DFT results

When the Te–Te pair (neutral atoms, isolated) (lowest state found, classical two-body scattering using the repulsive portion of V(R), COM collision energy) is calculated with scalar-relativistic CCSD(T) (remark: not checked against measurements), the momentum-transfer cross section (at 100 eV) is 5.95 Å² and the momentum-transfer cross section (at 300 eV) is 3.80 Å².

We ran scalar-relativistic CCSD(T) on the V–V pair (neutral atoms, isolated) (lowest state found, classical two-body scattering using the repulsive portion of V(R), COM collision energy) (remark: not checked against measurements) and found that its momentum-transfer cross section (at 100 eV) is 2.82 Å², its momentum-transfer cross section (at 300 eV) is 1.78 Å², its momentum-transfer cross section (at 1000 eV) is 0.980 Å² and its momentum-transfer cross section (at 3000 eV) is 0.478 Å².

When an isolated pair of neutral O and Ca atoms (lowest electronic state found, classical scattering by the repulsive part of the potential, by centre-of-mass energy) is calculated with scalar-relativistic LDA (remark: not checked against measurements), the momentum-transfer cross section (at 100 eV) is 2.02 Å², the momentum-transfer cross section (at 300 eV) is 1.21 Å², the momentum-transfer cross section (at 1000 eV) is 0.556 Å² and the momentum-transfer cross section (at 3000 eV) is 0.222 Å².

We ran scalar-relativistic CCSD(T) on an isolated Tc⁰–Te⁰ atom pair (lowest state found, classical two-body scattering using the repulsive portion of V(R), COM collision energy) (remark: not checked against measurements; less sure, as one determinant describes the pair poorly) and found that its momentum-transfer cross section (at 100 eV) is 5.48 Å², its momentum-transfer cross section (at 300 eV) is 3.50 Å², its momentum-transfer cross section (at 1000 eV) is 1.93 Å² and its momentum-transfer cross section (at 3000 eV) is 1.05 Å².

We ran scalar-relativistic MP2 on an isolated pair of neutral B and K atoms (lowest electronic state found, classical scattering by the repulsive part of the potential, by centre-of-mass energy) (remark: not checked against measurements) and found that its momentum-transfer cross section (at 100 eV) is 2.07 Å², its momentum-transfer cross section (at 300 eV) is 1.04 Å², its momentum-transfer cross section (at 1000 eV) is 0.403 Å² and its momentum-transfer cross section (at 3000 eV) is 0.150 Å².

When an isolated Sr⁰–I⁰ atom pair (lowest state found, classical two-body scattering using the repulsive portion of V(R), COM collision energy) is calculated with scalar-relativistic r2SCAN (remark: not checked against measurements), the momentum-transfer cross section (at 100 eV) is 5.95 Å², the momentum-transfer cross section (at 300 eV) is 3.55 Å², the momentum-transfer cross section (at 1000 eV) is 1.89 Å² and the momentum-transfer cross section (at 3000 eV) is 0.998 Å².

When an isolated Ti⁰–Hf⁰ atom pair (lowest state found, classical two-body scattering using the repulsive portion of V(R), COM collision energy) is calculated with scalar-relativistic ωB97M-V (remark: not checked against measurements), the momentum-transfer cross section (at 100 eV) is 4.03 Å², the momentum-transfer cross section (at 300 eV) is 2.58 Å², the momentum-transfer cross section (at 1000 eV) is 1.46 Å² and the momentum-transfer cross section (at 3000 eV) is 0.777 Å².

We ran scalar-relativistic ωB97M-V on an isolated pair of neutral Sn and Hg atoms (lowest electronic state found, classical scattering by the repulsive part of the potential, by centre-of-mass energy) (remark: not checked against measurements) and found that its momentum-transfer cross section (at 100 eV) is 5.87 Å², its momentum-transfer cross section (at 300 eV) is 3.88 Å², its momentum-transfer cross section (at 1000 eV) is 2.23 Å² and its momentum-transfer cross section (at 3000 eV) is 1.25 Å².

When an isolated F⁰–Pb⁰ atom pair (lowest state found, classical two-body scattering using the repulsive portion of V(R), COM collision energy) is calculated with scalar-relativistic Hartree-Fock (remark: not checked against measurements), the momentum-transfer cross section (at 100 eV) is 3.56 Å², the momentum-transfer cross section (at 300 eV) is 2.15 Å², the momentum-transfer cross section (at 1000 eV) is 1.10 Å² and the momentum-transfer cross section (at 3000 eV) is 0.536 Å².

We ran scalar-relativistic r2SCAN on an isolated S⁰–Cl⁰ atom pair (lowest state found, classical two-body scattering using the repulsive portion of V(R), COM collision energy) (remark: not checked against measurements) and found that its momentum-transfer cross section (at 100 eV) is 3.26 Å², its momentum-transfer cross section (at 300 eV) is 1.84 Å², its momentum-transfer cross section (at 1000 eV) is 0.800 Å² and its momentum-transfer cross section (at 3000 eV) is 0.342 Å².

We ran scalar-relativistic MP2 on an isolated Sr⁰–In⁰ atom pair (lowest state found, classical two-body scattering using the repulsive portion of V(R), COM collision energy) (remark: not checked against measurements) and found that its momentum-transfer cross section (at 100 eV) is 5.27 Å², its momentum-transfer cross section (at 300 eV) is 3.23 Å², its momentum-transfer cross section (at 1000 eV) is 1.81 Å² and its momentum-transfer cross section (at 3000 eV) is 0.954 Å².

We ran scalar-relativistic ωB97M-V on an isolated As⁰–Cs⁰ atom pair (lowest state found, classical two-body scattering using the repulsive portion of V(R), COM collision energy) (remark: not checked against measurements) and found that its momentum-transfer cross section (at 100 eV) is 5.28 Å², its momentum-transfer cross section (at 300 eV) is 3.23 Å², its momentum-transfer cross section (at 1000 eV) is 1.76 Å² and its momentum-transfer cross section (at 3000 eV) is 0.918 Å².

We ran scalar-relativistic r2SCAN on an isolated Y⁰–Re⁰ atom pair (lowest state found, classical two-body scattering using the repulsive portion of V(R), COM collision energy) (remark: not checked against measurements) and found that its momentum-transfer cross section (at 100 eV) is 4.80 Å², its momentum-transfer cross section (at 300 eV) is 3.22 Å², its momentum-transfer cross section (at 1000 eV) is 1.88 Å² and its momentum-transfer cross section (at 3000 eV) is 1.04 Å².

When an isolated pair of neutral Al and Ag atoms (lowest electronic state found, classical scattering by the repulsive part of the potential, by centre-of-mass energy) is calculated with scalar-relativistic PBE0 (remark: not checked against measurements), the momentum-transfer cross section (at 100 eV) is 3.66 Å², the momentum-transfer cross section (at 300 eV) is 2.25 Å², the momentum-transfer cross section (at 1000 eV) is 1.12 Å² and the momentum-transfer cross section (at 3000 eV) is 0.536 Å².

We ran scalar-relativistic r2SCAN on an isolated Zr⁰–Au⁰ atom pair (lowest state found, classical two-body scattering using the repulsive portion of V(R), COM collision energy) (remark: not checked against measurements) and found that its momentum-transfer cross section (at 100 eV) is 5.14 Å², its momentum-transfer cross section (at 300 eV) is 3.40 Å², its momentum-transfer cross section (at 1000 eV) is 1.99 Å² and its momentum-transfer cross section (at 3000 eV) is 1.11 Å².

When an isolated Na⁰–Bi⁰ atom pair (lowest state found, classical two-body scattering using the repulsive portion of V(R), COM collision energy) is calculated with scalar-relativistic PBE0 (remark: not checked against measurements), the momentum-transfer cross section (at 100 eV) is 4.00 Å², the momentum-transfer cross section (at 300 eV) is 2.43 Å², the momentum-transfer cross section (at 1000 eV) is 1.24 Å² and the momentum-transfer cross section (at 3000 eV) is 0.611 Å².

We ran scalar-relativistic CCSD(T) on an isolated P⁰–Sc⁰ atom pair (lowest state found, classical two-body scattering using the repulsive portion of V(R), COM collision energy) (remark: not checked against measurements; less sure, as one determinant describes the pair poorly) and found that its momentum-transfer cross section (at 100 eV) is 3.28 Å², its momentum-transfer cross section (at 300 eV) is 1.91 Å², its momentum-transfer cross section (at 1000 eV) is 0.840 Å² and its momentum-transfer cross section (at 3000 eV) is 0.369 Å².

We ran scalar-relativistic CCSD(T) on an isolated Fe⁰–Co⁰ atom pair (lowest state found, classical two-body scattering using the repulsive portion of V(R), COM collision energy) (remark: not checked against measurements; less sure, as one determinant describes the pair poorly) and found that its momentum-transfer cross section (at 100 eV) is 2.96 Å², its momentum-transfer cross section (at 300 eV) is 1.88 Å², its momentum-transfer cross section (at 1000 eV) is 1.03 Å² and its momentum-transfer cross section (at 3000 eV) is 0.550 Å².

We ran scalar-relativistic ωB97M-V on an isolated pair of neutral N and Mo atoms (lowest electronic state found, classical scattering by the repulsive part of the potential, by centre-of-mass energy) (remark: not checked against measurements) and found that its momentum-transfer cross section (at 100 eV) is 2.43 Å², its momentum-transfer cross section (at 300 eV) is 1.52 Å², its momentum-transfer cross section (at 1000 eV) is 0.741 Å² and its momentum-transfer cross section (at 3000 eV) is 0.329 Å².

We ran scalar-relativistic r2SCAN on an isolated Co⁰–Cd⁰ atom pair (lowest state found, classical two-body scattering using the repulsive portion of V(R), COM collision energy) (remark: not checked against measurements) and found that its momentum-transfer cross section (at 100 eV) is 4.29 Å², its momentum-transfer cross section (at 300 eV) is 2.64 Å², its momentum-transfer cross section (at 1000 eV) is 1.43 Å² and its momentum-transfer cross section (at 3000 eV) is 0.774 Å².

When an isolated Fe⁰–Kr⁰ atom pair (lowest state found, classical two-body scattering using the repulsive portion of V(R), COM collision energy) is calculated with scalar-relativistic PBE0 (remark: not checked against measurements), the momentum-transfer cross section (at 100 eV) is 3.85 Å², the momentum-transfer cross section (at 300 eV) is 2.38 Å², the momentum-transfer cross section (at 1000 eV) is 1.29 Å² and the momentum-transfer cross section (at 3000 eV) is 0.649 Å².

We ran scalar-relativistic Hartree-Fock on an isolated Si⁰–Cs⁰ atom pair (lowest state found, classical two-body scattering using the repulsive portion of V(R), COM collision energy) (remark: not checked against measurements) and found that its momentum-transfer cross section (at 100 eV) is 4.81 Å², its momentum-transfer cross section (at 300 eV) is 2.68 Å², its momentum-transfer cross section (at 1000 eV) is 1.31 Å² and its momentum-transfer cross section (at 3000 eV) is 0.613 Å².

We ran scalar-relativistic r2SCAN on an isolated Y⁰–Mo⁰ atom pair (lowest state found, classical two-body scattering using the repulsive portion of V(R), COM collision energy) (remark: not checked against measurements) and found that its momentum-transfer cross section (at 100 eV) is 4.64 Å², its momentum-transfer cross section (at 300 eV) is 3.04 Å², its momentum-transfer cross section (at 1000 eV) is 1.69 Å² and its momentum-transfer cross section (at 3000 eV) is 0.879 Å².

We ran scalar-relativistic CCSD(T) on an isolated W⁰–Pb⁰ atom pair (lowest state found, classical two-body scattering using the repulsive portion of V(R), COM collision energy) (remark: not checked against measurements; less sure, as one determinant describes the pair poorly) and found that its momentum-transfer cross section (at 100 eV) is 6.01 Å² and its momentum-transfer cross section (at 300 eV) is 3.92 Å².